Task: estimate the DFT (r2SCAN) result for tetragonal V₆CrRu in No. 123.
Answer: D_calc 7.372 g/cc, mean distance to the closest neighbouring atom 2.553 Å, unit-cell parameter a 4.175 Å, unit-cell parameter c 5.927 Å and ⟨d⟩ from the Cr site to its 8 NNs 2.546 Å

Task: estimate the DFT (r2SCAN) result for rhombohedral HfTi₂Ta₂N₅ in No. 166 (remark: doubtful).
Answer: electronic DOS in a window of about ±0.2 eV centered on the Fermi energy 0.361 states/eV per atom